1. ordered Hf0.25Ti0.75Si [Pmmm, no. 47]: DFT (PBE) electronic DOS in a window of about ±0.2 eV centered on the Fermi energy 0.543 states/eV per atom
2. ordered In0.25Ga0.25Al0.5Sb [Pmm2, no. 25], at 2 GPa: HSE06@PBE theoretical smallest direct gap 1.420 eV
3. Th2Sn3Bi3 [R-3m, no. 166]: DFT (r2SCAN) lattice constant a 6.869 Å, unit-cell parameter c 16.80 Å, density 10.50 g cm⁻³, average distance from each atom to its closest neighbor 3.432 Å, shortest Bi–X distance (X in the first shell) 3.432 Å, longest Bi–X distance (X = first-shell neighbor) 3.435 Å
4. In2AlAsSb2 [Imm2, no. 44], (001) plane strained biaxially by -4.5%, remaining dimensions unchanged: DFT (PBE) (remark: without LO-TO splitting) highest optical phonon frequency at Γ 338 1/cm
5. CuAu-I ordered In0.5Ga0.5As [P-4m2, no. 115], +3% [110] uniaxial strain, lateral dimensions fixed: PBE+D3(BJ) (remark: without LO-TO splitting) highest optical phonon frequency at Γ 235 1/cm
6. NbMoSe2Te2, sheet, -1.5% equibiaxial in-plane strain: DFT (PBEsol) electronic DOS in a window of about ±0.2 eV centered on the Fermi energy 0.453 states/eV per atom, energy difference ΔE with respect to the unstrained lattice 3.157 meV/atom, mean in-plane stress (σ_xx + σ_yy)/2 (negative in compression) -0.781 N/m
7. HfNb2CN2 [Imm2, no. 44]: PET-MAD-S 1.6 (machine-learned potential) atomic volume 11.3 Å³/atom
8. KCdI3 [Pm-3m, no. 221], at 8 GPa: DFT-LDA electronic DOS in a window of about ±0.2 eV centered on the Fermi energy 0.209 states/eV per atom